[r2SCAN with HSE06 band edges] Mo3Si contact on SiGe(110): barrier height ΦBn = 0.698 eV, barrier height ΦBp = 0.336 eV
[r2SCAN+rVV10] Fm-3m Co(111) grown on P63/mmc MoTe2(0001), lattice match 2: closest atomic contact across the interface = 2.51 Å, interface dipole = 0.983 eV
[r2SCAN+rVV10] Fm-3m Pt(100) grown on I-42m NiSi3P4(100) (remark: this method failed a lab check: work of separation): ideal work of separation (W_sep) = 4.25 J m-2
[r2SCAN+rVV10] P213 FeSi(110) grown on P21/m HfS3(001): ideal work of separation (W_sep) = 0.996 J m-2, closest atomic contact across the interface = 2.24 Å, interface dipole = 0.402 eV